Computed values

unfunctionalized NiAl(110), ordered monolayer of the thiol C12H26S (R-SH → RS* + ½ H2, R = dodecyl) by BEEF-vdW on rev-vdW-DF2 geometries (remark: not checked against measurements; a small difference, which magnifies errors) => reaction energy ΔEr per molecule inserted into the monolayer (from 3.46 to 4.33 molecules/nm², negative if downhill) -1.1 eV
bare Al(111), ordered monolayer of the carboxylic acid C7H6O2 (R-COOH → RCOO* + ½ H2, R = phenyl) by BEEF-vdW on rev-vdW-DF2 geometries (remark: not checked against measurements; a thicker slab binds a little more weakly; a small difference, which magnifies errors) => reaction energy ΔEr per molecule inserted into the monolayer (from 3.63 to 4.15 molecules/nm², negative if downhill) -2.0 eV, reaction energy ΔEr per molecule inserted into the monolayer (from 4.15 to 4.84 molecules/nm², negative if downhill) -1.5 eV
pristine (110) surface of rutile TiO2, ordered monolayer of the thiol C11H24OS (R-SH → RS* + H*, R = 11-hydroxyundecyl, H* on a surface anion) by r2SCAN+rVV10 on rev-vdW-DF2 geometries (remark: not checked against measurements; sensitive to the slab's thickness; a small difference, which magnifies errors; at one density or more, protons moved, so the layer isn't quite the equation's product) => reaction energy ΔEr per molecule inserted into the monolayer (from 2.61 to 3.49 molecules/nm², negative if downhill) -2.1 eV
clean Ta(110), ordered monolayer of the phosphonic acid C6H7O3P (R-PO(OH)2 → RPO3H* + ½ H2, R = phenyl) by rev-vdW-DF2 (remark: not checked against measurements; a small difference, which magnifies errors; at one density or more, a proton has passed between the heads, so the equation gives their average form; at one density or more, a ring has leant over, and binds through its carbons) => reaction energy ΔEr per molecule inserted into the monolayer (from 4.35 to 5.21 molecules/nm², negative if downhill) -0.1 eV
bare rutile GeO2(110), ordered monolayer of the amine C18H39N (R-NH2 → RNH2*, R = octadecyl) by BEEF-vdW on rev-vdW-DF2 geometries (remark: not checked against measurements; sensitive to the slab's thickness; a small difference, which magnifies errors; at one density or more, not every molecule is bonded to the surface) => reaction energy ΔEr per molecule inserted into the monolayer (from 3.74 to 4.20 molecules/nm², negative if downhill) -1.6 eV
clean Cu(100), ordered monolayer of the alcohol C18H38O (R-OH → RO* + ½ H2, R = octadecyl) by optB88-vdW on rev-vdW-DF2 geometries (remark: not checked against measurements; a small difference, which magnifies errors) => reaction energy ΔEr per molecule inserted into the monolayer (from 3.94 to 4.51 molecules/nm², negative if downhill) -2.7 eV, reaction energy ΔEr per molecule inserted into the monolayer (from 4.51 to 5.26 molecules/nm², negative if downhill) -2.7 eV
clean Co(0001), ordered monolayer of the alkyne C8H6 (R-C≡CH → RCC* + ½ H2, R = phenyl) by rev-vdW-DF2 (remark: not checked against measurements; a small difference, which magnifies errors) => reaction energy ΔEr per molecule inserted into the monolayer (from 3.17 to 3.81 molecules/nm², negative if downhill) -2.3 eV, reaction energy ΔEr per molecule inserted into the monolayer (from 3.81 to 4.76 molecules/nm², negative if downhill) -2.2 eV
bare Ir(111), ordered monolayer of the amine C12H27N (R-NH2 → RNH2*, R = dodecyl) by r2SCAN+rVV10 on rev-vdW-DF2 geometries (remark: not checked against measurements; a thicker slab probably binds a little more strongly; a small difference, which magnifies errors) => reaction energy ΔEr per molecule inserted into the monolayer (from 3.93 to 4.49 molecules/nm², negative if downhill) -1.0 eV, reaction energy ΔEr per molecule inserted into the monolayer (from 4.49 to 5.24 molecules/nm², negative if downhill) -1.1 eV
bare TiN(100), ordered monolayer of the sulfonic acid C8H18O3S (R-SO3H → RSO3* + ½ H2, R = octyl) by rev-vdW-DF2 (remark: not checked against measurements; a small difference, which magnifies errors) => reaction energy ΔEr per molecule inserted into the monolayer (from 3.20 to 3.74 molecules/nm², negative if downhill) -2.6 eV, reaction energy ΔEr per molecule inserted into the monolayer (from 3.74 to 4.48 molecules/nm², negative if downhill) -3.4 eV
clean Au(111), ordered monolayer of the phosphonic acid C11H26NO3P (R-PO(OH)2 → RPO3H* + ½ H2, R = 11-aminoundecyl) by r2SCAN+rVV10 on rev-vdW-DF2 geometries (remark: not checked against measurements; without the herringbone reconstruction; a small difference, which magnifies errors) => reaction energy ΔEr per molecule inserted into the monolayer (from 3.43 to 3.92 molecules/nm², negative if downhill) -1.6 eV, reaction energy ΔEr per molecule inserted into the monolayer (from 3.92 to 4.58 molecules/nm², negative if downhill) -2.1 eV
bare RuAl(110), ordered monolayer of the alcohol C8H18O (R-OH → RO* + ½ H2, R = octyl) by rev-vdW-DF2 (remark: not checked against measurements; r2SCAN+rVV10's magnetism here may be an artefact; a small difference, which magnifies errors) => reaction energy ΔEr per molecule inserted into the monolayer (from 3.19 to 3.99 molecules/nm², negative if downhill) -1.9 eV, reaction energy ΔEr per molecule inserted into the monolayer (from 3.99 to 5.32 molecules/nm², negative if downhill) -1.4 eV
clean Rh(111), ordered monolayer of the carboxylic acid C5H10O2 (R-COOH → RCOO* + ½ H2, R = butyl) by BEEF-vdW on rev-vdW-DF2 geometries (remark: not checked against measurements; a small difference, which magnifies errors) => reaction energy ΔEr per molecule inserted into the monolayer (from 4.02 to 4.60 molecules/nm², negative if downhill) -0.4 eV, reaction energy ΔEr per molecule inserted into the monolayer (from 4.60 to 5.36 molecules/nm², negative if downhill) -0.4 eV
bare Ru(0001), ordered monolayer of the amine C18H39N (R-NH2 → RNH2*, R = octadecyl) by BEEF-vdW on rev-vdW-DF2 geometries (remark: not checked against measurements; a small difference, which magnifies errors) => reaction energy ΔEr per molecule inserted into the monolayer (from 3.97 to 4.54 molecules/nm², negative if downhill) -0.3 eV, reaction energy ΔEr per molecule inserted into the monolayer (from 4.54 to 5.29 molecules/nm², negative if downhill) -3.8 eV
bare tetragonal SrTiO3(001), SrO-ended, ordered monolayer of the thiol C10H5F17S (R-SH → RS* + H*, R = 1H,1H,2H,2H-perfluorodecyl, H* on a surface anion) by r2SCAN+rVV10 on rev-vdW-DF2 geometries (remark: not checked against measurements; a small difference, which magnifies errors) => reaction energy ΔEr per molecule inserted into the monolayer (from 1.65 to 2.20 molecules/nm², negative if downhill) -2.0 eV, reaction energy ΔEr per molecule inserted into the monolayer (from 2.20 to 3.30 molecules/nm², negative if downhill) -1.5 eV
unfunctionalized RuO2(110), ordered monolayer of the thiol C12H26S (R-SH → RS* + H*, R = dodecyl, H* on a surface anion) by r2SCAN+rVV10 on rev-vdW-DF2 geometries (remark: not checked against measurements; r2SCAN+rVV10's magnetism here may be an artefact; a small difference, which magnifies errors; at one density or more, without spin, though the layer may be magnetic) => reaction energy ΔEr per molecule inserted into the monolayer (from 2.55 to 3.40 molecules/nm², negative if downhill) -2.4 eV
bare GaN(10-10), ordered monolayer of the amine C8H19N (R-NH2 → RNH2*, R = octyl) by rev-vdW-DF2 (remark: not checked against measurements; a small difference, which magnifies errors; at one density or more, protons moved, so the layer isn't quite the equation's product) => reaction energy ΔEr per molecule inserted into the monolayer (from 2.43 to 3.04 molecules/nm², negative if downhill) -3.7 eV, reaction energy ΔEr per molecule inserted into the monolayer (from 3.04 to 4.06 molecules/nm², negative if downhill) -1.9 eV
diamond(111), with one H on each top C atom, ordered monolayer of the alkene C20H40 (C-H* + R-CH=CH2 → C-CH2CH2R*, R = octadecyl) by optB88-vdW on rev-vdW-DF2 geometries (remark: not checked against measurements; a small difference, which magnifies errors) => reaction energy ΔEr per molecule inserted into the monolayer (from 3.65 to 4.56 molecules/nm², negative if downhill) -3.2 eV, reaction energy ΔEr per molecule inserted into the monolayer (from 4.56 to 5.21 molecules/nm², negative if downhill) -2.3 eV
clean wurtzite ZnO(10-10) slab, ordered monolayer of the phosphonic acid C11H25O3P (R-PO(OH)2 → RPO3H* + H*, R = undecyl, H* on a surface anion) by BEEF-vdW on rev-vdW-DF2 geometries (remark: not checked against measurements; a small difference, which magnifies errors; at one density or more, a proton has passed between the heads, so the equation gives their average form) => reaction energy ΔEr per molecule inserted into the monolayer (from 2.98 to 3.98 molecules/nm², negative if downhill) -2.0 eV
bare Pt(111), ordered monolayer of the thiol C2H6S (R-SH → RS* + ½ H2, R = ethyl) by r2SCAN+rVV10 on rev-vdW-DF2 geometries (remark: not checked against measurements; a small difference, which magnifies errors) => reaction energy ΔEr per molecule inserted into the monolayer (from 3.75 to 4.28 molecules/nm², negative if downhill) -1.6 eV, reaction energy ΔEr per molecule inserted into the monolayer (from 4.28 to 5.00 molecules/nm², negative if downhill) -1.4 eV